According to PBEsol on rescaled r2SCAN geometries, an excess nitrogen atom in a-W4N (in one cell, at the highest saddle of the easiest endless path, with nearby atoms W 1.91, W 1.96, W 2.03, W 2.17 Å away, without zero-point energy) (remark: not checked against measurements; the glass itself settled at a saddle, which makes this unsure; exchange with the host's own atoms wasn't searched, and may be easier; for H in metallic glasses such barriers are mostly above the measured ones; a learned potential made the glass) has an activation energy for permeation per atom relative to N2 gas of 0.95 eV.

At the HSE06 hybrid DFT level, a substitutional Ca impurity at the Zr site (Ca_Zr) in monoclinic zirconium dioxide (P2_1/c) (charge -1, spin 1/2, about C1 symmetry, nucleus: Ca with 7 O at 2.21 to 2.42 Å, part of the defect, 2.28 Å from the atom with the most spin) (remark: this charge is never the stable one; the isotropic part lacks core polarization) shows a principal ⁴³Ca hyperfine coupling smallest in magnitude of 2.46 MHz, a ⁴³Ca principal hyperfine constant A2 (middle in magnitude) of 2.74 MHz and a Ca-43 hyperfine principal value with the largest modulus of 2.88 MHz.

According to r2SCAN ΔSCF, an O atom (neighbours In at 2.05 Å (which has 5 O), In at 2.10 Å (6 O), In at 2.11 Å (5 O); 2.69 Å from the defect) at interstitial H (charge -1; as H on metal; nearest metals In at 1.8 Å, In at 2.1 Å, Zn at 3.0 Å, In at 3.1 Å and In at 3.4 Å) in amorphous multicomponent oxide with In, Ga and Zn cations in a mole ratio of 4:1:1 (remark: not checked against measurements; a learned potential made the glass; usually not the lowest form at this charge; without the cell's charged background, about 0.2 eV higher per unit of positive charge) has an O 1s core-level binding energy shift relative to the O average in the defect-free film of -0.24 eV.

According to HSE06 on r2SCAN geometries, a Ga atom (neighbours O at 1.84, 1.86, 1.91 and 1.94 Å; nearest metal Ga at 2.81 Å; 4.01 Å from the defect) at an O vacancy with two H 3.0 Å away (charge +1; as H2; the missing O was bonded to 1 Ga and 2 Zn; the metals nearest to the vacant site are Ga at 1.8 Å, Zn at 2.6 Å, Zn at 2.8 Å, In at 3.1 Å and Ga at 3.7 Å) in low-density non-crystalline InGaZnO4 (mass density 4.75 g/cm³) (remark: a learned potential made the glass; the structure isn't a minimum in HSE06; this form is never the stable one in HSE06) has a spin-up minus spin-down s-electron count in the atomic PAW sphere of 0.002 electrons, a l = 1 projected spin population in the atom's PAW augmentation sphere of -0.001 electrons and a d-projected spin population within the atomic PAW sphere of 0.002 electrons.

At the TASK level, interstitial O near the interface of Al2O3 on cation-terminated In0.5Ga0.5As(001) (0.7 Å into the In0.5Ga0.5As from interface 2, the lower cation-terminated (001) face of In0.5Ga0.5As against Al2O3, bonded to 1 Al + 1 Ga + 1 In at charge 0, bonded to 1 Al + 1 Ga at charge -2) (remark: one site in one model; the defect moves or rebonds away from this site; not converged with the cell's size; the same calculation in HSE06 missed its lab check) shows a disproportionation energy U_eff for 2 D^q → D^(q+1) + D^(q−1), q = -1 of -1.20 eV.

At the r2SCAN meta-GGA level, Al on La's site next to Y on La's site in hexagonal La2O3 (P-3m1) (charge 0, atom: Y with 7 O at 2.20 to 2.77 Å and 1 Al at 3.22 Å, part of the defect) shows a ground-state Bader charge of Y of 2.19 e.

At the r2SCAN meta-GGA level, an In atom (bonded to 5 O; 3.79 Å from the defect) at interstitial H (charge -1; as a hydroxyl; nearest metals Zn at 2.6 Å, In at 2.7 Å, Ga at 2.8 Å, Zn at 2.8 Å and In at 2.8 Å) in amorphous In-Ga-Zn oxide (In:Ga:Zn = 5:1:6) (remark: not checked against measurements; a learned potential made the glass; it may ionize in a larger cell; metals trap two of the electrons, and in HSE06 such forms are almost never as stable as charge +1; without the cell's charged background, about 0.2 eV higher per unit of positive charge; with the core hole its sign may differ) shows an In 1s binding energy shift in the initial-state approximation, relative to the In mean in the pristine film of 0.28 eV and an initial-state In 1s core-level binding energy shift relative to the same atom in the defect-free structure of -0.06 eV.

According to PBEsol on HSE06 geometries, the Ti-F pair (Ti_Hf–F_O) in HZO (Pc) (polar orthorhombic phase, Hf and Zr in alternate (001) planes, charge -1, spin 1, on the O site with 2 Hf and 1 Zr at a mean 2.11 Å, about C1 symmetry, nucleus: O with 2 Zr at 2.09 to 2.21 Å, 1 Hf at 2.13 Å and 1 Ti at 2.22 Å, 2.22 Å from the atom with the most spin) has a ¹⁷O Fermi contact term of 1.51 MHz, an anisotropic ¹⁷O hyperfine coupling constant b (A∥ = a + 2b) of -1.30 MHz, a quadrupolar coupling constant χ of oxygen-17 of -1.14 MHz and a Voronoi atomic spin population ρ of 0.041 electrons.

According to ωB97M-V//r2SCAN+rVV10, WF6 on clean amorphous Al2O3 (coverage 0.90 per nm², reacted: split into WF5 (on Al and O) and F (on Al), 1 W-F bond opened) (remark: not checked against measurements; one small patch, and a learned potential made the glass; other products may be lower) has a reactive adsorption energy E_ads vs. gas-phase adsorbate (more negative = stronger binding) of -3.22 eV.

According to r2SCAN ΔSCF on r2SCAN+rVV10 geometries, a surface Si atom (bonded to 3 N, and to N of the adsorbate; 0.2 Å below the adsorbate-free surface's top heavy atom; Si-N 1.63 to 1.78 Å, Si-adsorbate N 1.86 Å) beside intact adsorbed SiH2(NHtBu)2 on bare β-Si3N4(0001) (coverage 0.67 per nm²) (remark: its lab check passed, but had no case like this; the surface is metastable, as it has a lower form; partly dissociated, with a bond stretched by over 18%; at best metastable, as a reacted form is lower) has a binding energy Eb of the silicon 2p3/2 level with respect to the vacuum level of the surface without adsorbates (calibrated to one measured line) of 106.71 eV, a binding energy offset of the silicon 2p3/2 photoemission peak from the substrate's own peak of -0.09 eV, a Si 2p3/2 initial-state shift vs. the substrate line of -0.09 eV and a final-state relaxation term in BE(Si 2p3/2) − BE(substrate Si 2p3/2) of 0.00 eV.

At the r2SCAN with HSE06 band edges level, S on Se's site in MgZn3Se4 (P-43m) (an ordered alloy, in the growth that favours it most, with chemical potentials relative to the elements of -0.44 eV for S and -0.04 eV for Se) (remark: not checked against measurements) shows a formation energy at the VBM for charge state +2 of 1.15 eV, a formation energy at the VBM for charge state 0 of 0.17 eV and a defect formation enthalpy with the Fermi energy at midgap of 0.17 eV.

At the optB88-vdW on rev-vdW-DF2 geometries level, an ordered monolayer of the carboxylic acid C5H10O2 (R-COOH → RCOO* + ½ H2, R = butyl) on bare WC(0001), ending in W (4.55 molecules per nm², 1 per cell) (remark: not checked against measurements; noisy by about 0.05 eV) shows a work function Φ of the uncoated substrate of 5.07 eV.

According to HSE06 hybrid DFT, the Sc-Fe pair (Sc_Ga–Fe_Ga) in gallium(III) nitride (charge 0, spin 5/2, about C1 symmetry, nucleus: Ga with 4 N at 1.94 to 1.95 Å, 3.16 Å from the atom with the most spin, mean of 2 alike) has a ⁶⁹Ga quadrupole coupling constant of 2.71 MHz, a quadrupolar asymmetry parameter ηQ of 0.59, a Voronoi atomic spin population ρ of 0.009 electrons, a site-projected net spin of s character (PAW sphere) of 0.002 electrons, a local p-channel spin population (PAW-sphere projection) of 0.004 electrons and a d-orbital spin population in the atom's PAW sphere of 0.004 electrons.

At the r2SCAN+rVV10//rev-vdW-DF2 level, the reaction Al(C2H5)(hfac)* → Al(C2H5)* + hfac* on Al/Cu-terminated θ-CuAl2(101) (hfac: hexafluoroacetylacetonate) (remark: this method puts whole depositions too far uphill; the surface itself rearranges) shows an energy change of the surface reaction, each species adsorbed on its own of 0.82 eV.

At the optB88-vdW//rev-vdW-DF2 level, the reaction CO* → C* + O* on Ir(111) precovered with 7.8 CO per nm² (1.03 nm² cell) (remark: the same calculation in rev-vdW-DF2 missed its lab check on clean surfaces' barriers; the layer rearranges into a higher form than its reference, and a lower one may exist) shows a forward activation barrier from the adsorbed reactant of 3.42 eV, a reverse activation energy relative to the separately adsorbed products of 1.89 eV, a saddle-point energy with respect to the gaseous reactant of 1.81 eV and a transition-state energy relative to that on the clean surface, both referenced to the gas phase of 0.72 eV.

According to transition-state theory on rev-vdW-DF2//r2SCAN+rVV10, the etch step (*NH)Si(CH3)3 + HF(g) → *NH2 + SiF(CH3)3(g) (HF breaking the last Si-N back bond) on α-cristobalite SiO2(101) slab terminated by 4.9 single Si–OH groups per nm² of surface (1.63 nm² cell) (remark: r2SCAN+rVV10 missed its lab check on barriers; a higher saddle may lie on the way; the saddle covers only a later part of the step) has a log10 of the reaction rate per free site in s⁻¹ from the gas phase at 1 Torr and 250 °C of 2.5, a log10 of the reaction rate per free site in s⁻¹ from the gas phase at 1 Torr and 600 °C of 2.1, a log10 k (k in s⁻¹, reaction from the adsorbed state, 25 °C) of 1.0, a log10 k (k in s⁻¹, reaction from the adsorbed state, 250 °C) of 6.0 and a log10 k (k in s⁻¹, reaction from the adsorbed state, 600 °C) of 8.7.

At the transition-state theory on RPBE with rev-vdW-DF2's prefactor level, one indium atom adsorbed on the bare (001) face of β-phase Mo2N (remark: the same calculation in r2SCAN+rVV10 missed its lab check on barriers) shows a hopping rate per path in the easiest direction at 25 °C of 630000 s⁻¹, a hopping rate per path in the easiest direction at 100 °C of 1.4e+07 s⁻¹, a hopping rate per path in the easiest direction at 250 °C of 5e+08 s⁻¹ and a hopping rate per path in the easiest direction at 400 °C of 3.6e+09 s⁻¹.

According to r2SCAN+rVV10, one hydrogen atom on suspended defect-free monolayer 1H-MoS2 (remark: the atom probably desorbs more easily than it passes) has a zero-point correction to the barrier for crossing the sheet from where the species lands of -0.05 eV.

According to r2SCAN meta-GGA, a Ga atom (bonded to 5 O; 3.60 Å from the defect) at an O vacancy (charge +2; the missing O was bonded to 1 In and 3 Ga; nearest metals Ga at 2.1 Å, Ga at 2.2 Å, Ga at 2.3 Å, In at 2.5 Å and Ga at 3.1 Å) in amorphous In-Ga-Zn oxide (In:Ga:Zn = 1:4:1) (remark: not checked against measurements; a learned potential made the glass; includes a lasting rearrangement of the glass; without the cell's charged background, about 0.2 eV higher per unit of positive charge; with the core hole its sign may differ) has a Ga 1s binding energy shift in the initial-state approximation, relative to the Ga mean in the pristine film of 0.33 eV and an initial-state Ga 1s core-level binding energy shift relative to the same atom in the defect-free structure of -0.03 eV.

At the harmonic transition-state theory on r2SCAN+rVV10//rev-vdW-DF2 level, the reaction Ru(cymene)(chd)* → Ru(cymene)* + chd* on Ru(10-15) precovered with 0.6 cymene per nm² (1.69 nm² cell, chd: 1,3-cyclohexadiene, cymene: p-cymene) (remark: the same calculation in rev-vdW-DF2 missed its lab check on clean surfaces' barriers; the barrier may be far too high, as the path may not begin at the reactant's lowest pose; the layer rearranges into a higher form than its reference, and a lower one may exist; close to its periodic image, so may depend on the cell's size; the search may have missed a lower arrangement of the layer; may be too fast, as any rise to the separated fragments isn't counted) shows a base-10 logarithm of the reaction probability per incident gas molecule at 300 °C, if not blocked by the layer of 0.0.

At the optB88-vdW//rev-vdW-DF2 level, the reaction HfH(cyclo[CCHCHCHCH])Cl* → HfHCl* + cyclo[CCHCHCHCH]* on Hf/N-terminated HfN(100) (remark: this method puts whole depositions too far uphill) shows an energy change of the surface reaction, each species adsorbed on its own of 1.45 eV.

According to r2SCAN meta-GGA, cubic SrTiO3 (Pm-3m) with Cl on 1.23% of the O sites (6.2×10²⁰ cm⁻³) (periodic array of neutral dopants, at the undoped r2SCAN lattice) (remark: not checked against measurements; forms that distort the whole host were lower) has a mean stress-free linear lattice strain of 0.329 %, a lattice strain Δa/a0 normalised by the number of dopant atoms per unit volume of 5.30 Å3 and a calculated energy gap change attributable purely to doping-induced lattice strain of -0.022 eV.

At the r2SCAN meta-GGA level, La at the Σ7 (321)[-111] symmetric tilt grain boundary in bcc Mo (one solute atom per 0.93 nm²) (remark: not checked against measurements) shows an E_seg^FS (substitutional site in bulk Mo → as-cleaved surface site, negative = bound) of -4.42 eV.

At the r2SCAN+rVV10 on rev-vdW-DF2 geometries level, an ordered monolayer of the phosphonic acid C7H9O3P (R-PO(OH)2 → RPO3H* + H*, R = benzyl, H* on a surface anion) on uncoated rutile-phase SnO2(110) (remark: this kind of calculation missed its lab check; sensitive to the slab's thickness; at one density or more, not every molecule is bonded to the surface; at one density or more, a proton has passed between the heads, so the equation gives their average form; at one density or more, protons moved, so the layer isn't quite the equation's product) shows a grafting density σ with minimum energy per molecule (σ = 2.33, 3.11 or 4.66) of 2.33 molecules/nm².

According to HSE06 on r2SCAN geometries, an In atom (bonded to 6 O; 3.54 Å from the defect) at interstitial H (charge -1; as a hydroxyl; nearest metals In at 2.6 Å, In at 2.7 Å, In at 2.7 Å, In at 2.9 Å and In at 3.5 Å) in amorphous In2O3 (remark: such values missed their lab check, which had only other elements; a learned potential made the glass; it may ionize in a larger cell; metals trap two of the electrons, and in HSE06 such forms are almost never as stable as charge +1; includes a lasting rearrangement of the glass) has a quadrupole coupling constant C_Q of ¹¹⁵In of 102 MHz.

At the RPBE on r2SCAN geometries level, Y in solid solution in pentatitanium trisilicide (P6_3/mcm) (rich limits set by the pure elements or spontaneous vacancies, ignoring other compounds) (remark: the same calculation in r2SCAN missed its lab check; this route is in doubt) shows a Ti-rich equilibrium activation enthalpy of diffusion via V_Ti, with its most stable site as the zero of energy of 5.25 eV and a Q (V_Ti mechanism, equilibrium, Si-rich, from the most stable site) of 4.05 eV.

At the harmonic transition-state theory on optB88-vdW//rev-vdW-DF2 level, AlHI2* → AlHI* + I* on the Al-terminated Ni2Al3(10-11) surface (remark: the same calculation in rev-vdW-DF2 missed its lab check on barriers) shows a base-10 logarithm of the forward reaction rate constant in s⁻¹ at 200 °C of 8.9, a base-10 logarithm of the forward reaction rate constant in s⁻¹ at 300 °C of 9.5, a base-10 logarithm of the forward reaction rate constant in s⁻¹ at 400 °C of 9.9, a base-10 logarithm of the per-site reverse rate constant in s⁻¹ at 300 °C and unit coverages of 8.7 and a log10 γ at 300 °C, γ = reaction probability per gas-surface collision of 0.0.

According to transition-state theory on RPBE with r2SCAN+rVV10's prefactor, an individual tungsten atom adsorbed on the (111) surface of silver under an equibiaxial compressive strain of 3% (remark: not checked against measurements; only a scale, as the barrier is under 3 kT) has a hopping rate per path in the easiest direction at 25 °C of 5.2e+11 s⁻¹, a hopping rate per path in the easiest direction at 100 °C of 5.9e+11 s⁻¹, a hopping rate per path in the easiest direction at 250 °C of 6.9e+11 s⁻¹ and a hopping rate per path in the easiest direction at 400 °C of 7.5e+11 s⁻¹.

According to r2SCAN+rVV10, the etch step (*Ge)(*GeH)2GeH + HCl(g) → (*GeH)2GeHCl + *GeH (HCl breaking the Ge-Ge back bond) on hydrogen-terminated germanium (110) with one Ge-H bond per top-layer atom (1.36 nm² cell) (remark: not checked against measurements) has an adsorption energy E_ads before reaction (negative = exothermic) of -0.14 eV and a ΔE (separated reactants → product) of -0.06 eV.

According to transition-state theory with Eckart tunneling on r2SCAN-D4//ωB97X-D3(BJ), the gas-phase abstraction Al(CH3CH(CH3)O)(CH3)2 + F → Al(CH3CH(CH3)O)(CH2)(CH3) + HF (remark: in ωB97M-V at 300 °C it's limited by collisions, so only an upper bound; overstated, as the saddle lies below the reactants; the pair may be trapped as a complex) has a common logarithm of the high-pressure limiting rate coefficient in cm³ molecule⁻¹ s⁻¹ at 100 °C of -9.3, a common logarithm of the high-pressure limiting rate coefficient in cm³ molecule⁻¹ s⁻¹ at 200 °C of -9.2, a common logarithm of the high-pressure limiting rate coefficient in cm³ molecule⁻¹ s⁻¹ at 300 °C of -9.2 and a common logarithm of the high-pressure limiting rate coefficient in cm³ molecule⁻¹ s⁻¹ at 400 °C of -9.1.

According to HSE06 hybrid DFT, substitutional Ge on an Hf site near the amorphous HfO2/amorphous SiO2 interface (0.1 Å into the amorphous HfO2 from interface 2, at a site bonded to 7 O) (remark: one site in one model; a metastable level; this method missed its lab check) has a (0/-1) charge transition level above the VBM of amorphous HfO2 of 3.61 eV, a thermodynamic transition level (0/-1), energy below the conduction band minimum of amorphous HfO2 of 1.95 eV, a (0/-1) charge transition level above the VBM of amorphous SiO2 of 4.07 eV and a thermodynamic transition level (0/-1), energy below the conduction band minimum of amorphous SiO2 of 3.40 eV.

At the DD-RSH-CAM level, B on P's site in InAlP2 (P-4m2) shows a nearest-neighbour B–Al distance, charge state 0 of 2.14 angstrom, an off-center distance of the B dopant, charge state 0 of 0.23 angstrom, a nearest-neighbour B–Al distance, charge state -1 of 2.12 angstrom, an off-center distance of the B dopant, charge state -1 of 0.12 angstrom, a nearest-neighbour B–Al distance, charge state -2 of 2.09 angstrom and an off-center distance of the B dopant, charge state -2 of 0.03 angstrom.